Calculations on Ca3NdPd4 [P4/mmm, no. 123] with HSE06 hybrid DFT yield a theoretical band gap of 0.0 eV.

With DFT (PBEsol), we obtain for MgMnW2O8 [P2, no. 3] (120° spiral spin structure) a max. atomic spin moment m_s of 3.852 μ_B and a ΔE vs. the calculation with initially parallel spins of -22.66 meV per Mn atom.

With HSE06 hybrid DFT, we obtain for ordered Cd0.75Hg0.25Se [Amm2, no. 38] a volumetric mass density of 6.079 g/cm³, an average nearest-neighbor distance of 2.663 angstrom, a unit-cell parameter a of 4.356 angstrom, a lattice constant b of 8.702 angstrom, a cell length c of 12.30 angstrom and a mean distance d_avg of the 4 nearest atoms from the Se site of 2.665 angstrom.

With WC, we obtain for Ga5N2P2As [Imm2] (-2% uniaxial strain along [010]) a theoretical band gap of 0.3 eV.

With r2SCAN meta-GGA, we obtain for Cu2Cr3TaS8 [R-3m, no. 166] (remark: not the ground state) an E_form of -1.0 eV atom⁻¹.

With r2SCAN meta-GGA, we obtain for Y4SeS2 [R-3m, no. 166] an elastic stiffness coefficient c33 of 127.9 GPa, an elastic stiffness coefficient c44 of 42.63 GPa, a polycrystalline Poisson's ratio ν (Hill average) of 0.275, an isotropic aggregate V_P of 5.171 km/s, a transverse sound velocity v_t of the polycrystalline aggregate of 2.880 km/s and a θ_D from the mean sound velocity of 330.0 K.

Calculations on Ag3BiO4 [P-43m, no. 215] with optPBE-vdW yield a theoretical band gap of 0.0 eV.

With r2SCAN meta-GGA, we obtain for TiFeSn [P63/mmc, no. 194] (remark: doubtful: it includes the strain energy of another functional's geometry) an E_form of 0.0 eV atom⁻¹.

Experiment gives WO3 (P21/c) a smallest direct gap of 3.5 eV (direct optical gap, photoelectrochemical). Calculations on tetragonal WO3 [P4/ncc] with B3LYP (remark: doubtful: the cell's symmetry or starting geometry may have kept it from a lower structure) yield a theoretical minimum vertical band gap of 2.097 eV.

With DFT (PBEsol), we obtain for NbCo6Ag5 [Cmmm] a volumetric mass density of 10.09 g/cm³, an average nearest-neighbor distance of 2.620 angstrom, a unit-cell parameter a of 3.821 angstrom, a lattice constant b of 11.45 angstrom, a cell length c of 7.423 angstrom and a mean first-shell distance at the Ag site of 2.753 angstrom.

Calculations on Zr2MnIr2NiAl2 [P-4m2, no. 115] with HSE06 hybrid DFT yield a volume of 15 Å3/atom.

With r2SCAN meta-GGA, we obtain for La2Co [R-3m, no. 166] a volume of 30 Å3/atom.

Calculations on VCrPt6 [P4/mmm, no. 123] ((001) biaxial strain, ε = +1.5%) with r2SCAN meta-GGA yield a theoretical band gap of 0.0 eV.

With LAK, we obtain for ordered Ta0.5Nb0.5N [Pmma, no. 51] a density of states within about 0.2 eV of the Fermi energy of 0.152 states/eV per atom.

With r2SCAN meta-GGA, we obtain for WCrCo [Imma, no. 74] an E_form of 0.2 eV atom⁻¹.

Calculations on FePt6Cu [P4/mmm] with r2SCAN meta-GGA yield a softest optical mode frequency at q = 0 (negative if unstable) of 78.55 cm⁻¹.